Formula; Method; Energy relative to the initial configuration [eV]
Si: the Si(001) surface with 1 N and 1 H added, and 3 Si removed, structure 13a755; PBEsol; -1.37